Task: estimate the DFT-r2SCAN result for the Ti5FeSb2(1 0 1) surface (I4/mcm, #140) (top layer Ti, then Sb).
Answer: moment within spheres of topmost atoms (Fe) 2.06 μB

Task: estimate the DD-RSH-CAM result for Ba on Cs's site in CsLiHgTe2 (I-4m2) (remark: further charges may be stable).
Answer: transition level above valence band (+1/-1) 1.90 eV and transition level below conduction band (+1/-1) 0.05 eV

Task: estimate the DFT-HSE06 result for Se vacancy in Mg2CdSe3 (Cc) (site 4a at 0.37 0.09 0.12).
Answer: transition level above valence band (+2/0) 1.58 eV and transition level below conduction band (+2/0) 1.30 eV

Task: estimate the r2SCAN with HSE06 band edges result for Ga-site Mg (MgGa) in GaAl2P3 (Cc, #9) (in the growth limit that most favours this defect).
Answer: formation energy with Fermi level in mid gap 0.66 eV